Formula	Symmetry	Functional	Result
ZrTa$_5$Al$_3$C$_3$	No. 8	PET-MAD-S 1.6 (machine-learned potential)	volume per atom 14.7 A^3/atom
Ba2Sr3Pt	C2/m	HISS	N(E) within ~0.4 eV of E$_F$ 0.803 states/eV per atom